DFT results

[HSE06 on r²SCAN geometries] amorphous InGaZnO4 of low density (5.53 g/cm³), Zn atom (neighbours O at 1.85, 1.97 and 2.02 Å; nearest metal Zn at 2.97 Å; 4.24 Å from the defect) at an O vacancy holding one H (charge 0; as H on metal; the missing O was bonded to 1 In and 2 Ga; nearest metals Ga at 1.7 Å, In at 2.3 Å, Ga at 2.5 Å, Ga at 3.5 Å and Zn at 3.6 Å) (remark: not checked against measurements; a learned potential made the glass; it may ionize in a larger cell; the isotropic part lacks core polarization; this form is never the stable one in HSE06): contact hyperfine coupling to the Zn-67 nucleus = 119 MHz, principal ⁶⁷Zn hyperfine coupling constant of smallest magnitude = 110 MHz, intermediate-magnitude principal component of the zinc-67 hyperfine interaction = 113 MHz, principal ⁶⁷Zn hyperfine coupling constant of largest magnitude = 132 MHz